r²SCAN predicts that Ag2CdGeO4 (Pbcn) has a formation enthalpy of -1.09 eV/atom.
HSE predicts that sinoite (Si₂ON₂) has a computed minimum direct band gap of 6.68 eV.
r²SCAN predicts that CdBe2O3 (C2/c) has a volume of 9.1 Å^3/atom.
r²SCAN+U gives rhombohedral Al₂RuVO₆ (R32) a volume of 9.4 Å^3/atom.
r²SCAN+rVV10 gives monoclinic ScAl₄Bi₄ (Pm) a formation enthalpy of -0.14 eV/atom.
r²SCAN+rVV10 gives trigonal Mn₃Se₂S (P3̄m1) a density ρ of 5.24 g/cm^3, a formation energy ΔEcp relative to the most competing phases of 30 meV atom⁻¹ and a cohesive energy (E_coh) of 4.10 eV/atom.
GGA-PBEsol gives cubic Hf₃Ni₈Zn₅ (Pm3̄m) a density ρ of 10.68 g/cm^3, a formation energy ΔEcp relative to the most competing phases of 37 meV atom⁻¹ and a density of states at the Fermi energy of 0.67 per eV per atom.
r²SCAN predicts that tetragonal MnFe₃Co₃Rh (P4/mbm) has a maximum local magnetic moment of 3.54 μB, a saturation magnetic polarisation Js of 2.27 T, an abs((N_↑ − N_↓)/(N_↑ + N_↓)) at EF of 50 % and a magnetic energy difference ΔE = E_other − EFM (lowest-energy other order) of 150.4 meV per magnetic atom.
r²SCAN gives tetragonal YAg₃PdO₄ (P4/nmm) a formation enthalpy of -1.02 eV/atom.
r²SCAN+rVV10 predicts that monoclinic Mo₃As₅ (C2/m) has a volume of 16.8 Å^3/atom.
r²SCAN+rVV10 predicts that rhombohedral AgZn₂InSe₄ (R3m) has a density ρ of 6.18 g/cm^3, a formation energy ΔEcp relative to the most competing phases of 37 meV atom⁻¹ and a cohesive energy (E_coh) of 3.12 eV/atom.
r²SCAN+DMFT at 600 K gives rhombohedral MgNbO₃ (R3c) (double counting: following, bands: r2scan, kelvin: 600) a magnetic-ion character at the poorer band edge in DMFT, set to 0 if gapless or if a wide band determines the gap of 0.00 %.
r²SCAN predicts that cubic PrPtPb (F4̄3m) has a formation enthalpy of -0.90 eV/atom.
r²SCAN predicts that monoclinic LiSiBO₄ (Pc) has a maximum thickness-shear electromechanical coupling coefficient k² of 3.7 %, a max. clamped-film piezoelectric constant e31,f of 0.39 C/m² and a (e31,f²/ε)_max of 2.9 GPa.
r²SCAN gives tetragonal Li₆TiSi (P4/mmm) a density ρ of 1.16 g/cm^3, a formation energy ΔEcp relative to the most competing phases of 235 meV atom⁻¹, a cohesive energy (E_coh) of 2.34 eV/atom and a density of states at the Fermi energy of 0.28 per eV per atom.
HSE06+D3 predicts that triclinic C₁₆H₂O₆N₁₆Se₁₈S₂ (P1̄) has a computed electronic band gap of 1.53 eV.
PBEsol+DMFT at 600 K with a fixed double counting gives NbCrSn4 (F222) (double counting: fixed, bands: pbesol, kelvin: 600) a magnetic-ion character at the poorer band edge in DMFT, set to 0 if gapless or if a wide band determines the gap of 0.00 %.
r²SCAN gives monoclinic Ga₂MoO₅ (P2₁/c) a formation enthalpy of -2.07 eV/atom.
r²SCAN predicts that rhombohedral Pt₂Al₃Si (R3m) has a formation enthalpy of -0.88 eV/atom.
r²SCAN gives trigonal Cu₂MnTe₂ (P3̄m1) a magnetization M of 0.00 μ_B/atom.
r²SCAN+rVV10 gives orthorhombic In₂SnO₅ (Pbcn) a volume of 12.7 Å^3/atom.
r²SCAN gives tetragonal Ba₅Zr₂P₃ (P4/mmm) (remark: the magnetic order is undecided) a magnetization M of 0.00 μ_B/atom.
r²SCAN gives rhombohedral Nb₂VMn₃ (213̄1) (R3̄m) a surface energy γ of 2.56 J/m^2.
SCAN predicts that monoclinic KNH₂ (P2₁/m) has a computed electronic band gap of 2.74 eV.